{"formula": "Pb2Na2S3", "sg": "No. 12", "case": "+1.5% uniaxial strain parallel to [001]", "xc": "r2SCAN", "unit cell dimension a [Å]": 14.03, "length of lattice vector b [Å]": 4.296, "unit-cell parameter c [Å]": 7.200, "mass per unit volume [g cm⁻³]": 4.559, "mean nearest-neighbour distance [Å]": 2.688, "smallest first-neighbour distance of sulfur [Å]": 2.674}